First-principles data

[r²SCAN] LuAM in P2₁/c: mean atomic volume = 13 Å3/atom
[r²SCAN] LaCeH₂Te₂ in P6̄m2: mean atomic volume = 23 Å3/atom
[r2SCAN+U+rVV10] Fr2LiMoBr6 in Fm-3m: mean atomic volume = 31 Å3/atom
[r2SCAN+rVV10] K3Li3As2 in R-3m: mean atomic volume = 28 Å3/atom
[r2SCAN+rVV10] Sr3Ca2YTe6 in C2/m: mean atomic volume = 34 Å3/atom
[r²SCAN] SrRhSn₃ in I4mm: mean atomic volume = 26 Å3/atom
[r2SCAN+rVV10] La₃Y₂ScTe₆ in C2/m: mean atomic volume = 31 Å3/atom
[r²SCAN] Na2Tl3RuO6 in C2/m: mean atomic volume = 14 Å3/atom
[r²SCAN] HfZr3Rh4 in P4/mmm: mean atomic volume = 18 Å3/atom
[r2SCAN+U] NaCuNiF₆ in P3̄1c: mean atomic volume = 12 Å3/atom
[r2SCAN+U] KMnScF₆ in P3̄1c: mean atomic volume = 17 Å3/atom
[r2SCAN+U] V₄O₃F₉ in P1: mean atomic volume = 13 Å3/atom